DFT results

With r²SCAN, we obtain for orthorhombic IrRh (#47) a distance from rhodium to the furthest atom in its first coordination sphere of 2.708 Å.
Calculations on tetragonal CrTeO6 (#99) (at p = 5 GPa) with PET-MAD-S 1.6 (machine-learned potential) yield a mean atomic volume of 12.5 Å³ per atom.